First-principles data

Q: What does DFT-r2SCAN give for Rb2BaO2 (No. 164)?
A: The shear modulus is 9 GPa and the Young's modulus is 21 GPa.

Task: estimate the DFT-r2SCAN result for Ni5Ga2SiB2 (No. 127).
Answer: shear modulus 45.6 GPa and Young's modulus 127 GPa

Q: What does DFT-r2SCAN give for Co5Pt4 (P4/mmm)?
A: The shear modulus is 58 GPa and the Young's modulus is 161 GPa.

Q: What does r2SCAN+rVV10 give for hexagonal caesium cadmium chloride?
A: The shear modulus is 13 GPa and the Young's modulus is 34 GPa.

Q: What does r2SCAN+D4 give for Lu2TaS6 (No. 162)?
A: The shear modulus is 14 GPa and the Young's modulus is 38 GPa.

Task: estimate the DFT-r2SCAN result for Y2Al2C3 (No. 166).
Answer: shear modulus 115 GPa and Young's modulus 273 GPa

Q: What does DFT-r2SCAN give for InZr4N3 (P63/mmc)?
A: The shear modulus is 113 GPa and the Young's modulus is 281 GPa.

Task: estimate the r2SCAN+rVV10 result for Cs2BaIn4B4N4 (No. 187).
Answer: shear modulus 24 GPa and Young's modulus 60 GPa

Q: What does DFT-r2SCAN give for BiZr2O2 (No. 139)?
A: The shear modulus is 72 GPa and the Young's modulus is 185 GPa.

Task: estimate the DFT-r2SCAN result for SrCu7O12 (No. 204).
Answer: shear modulus 78 GPa and Young's modulus 206 GPa

Task: estimate the DFT-r2SCAN result for ScBe2 (Fd-3m).
Answer: shear modulus 76 GPa and Young's modulus 180 GPa

Task: estimate the DFT-r2SCAN result for CuAlSi2P4 (No. 31).
Answer: shear modulus 61 GPa and Young's modulus 152 GPa